Calculations on ZnAuAs (P6₃mc, No. 186) with DFT-r2SCAN yield a density of states within about 0.2 eV of the Fermi level of 0.130 states/eV per atom, an elastic constant C11 of 129.1 GPa, an elastic constant C12 of 136.0 GPa, an elastic constant C13 of 45.19 GPa, an elastic constant C33 of 76.15 GPa and an elastic constant C44 of 17.09 GPa. Calculations on CuPd₇ (I4/mmm, No. 139) (constrained to the Ag₇Cu lattice) with DFT-PBEsol yield a density of states within about 0.2 eV of the Fermi level of 1.820 states/eV per atom, a shear modulus (Hill average) of 32.93 GPa, a Young's modulus (Hill average) of 88.58 GPa, an elastic constant C11 of 123.7 GPa, an elastic constant C12 of 76.20 GPa and an elastic constant C13 of 83.43 GPa.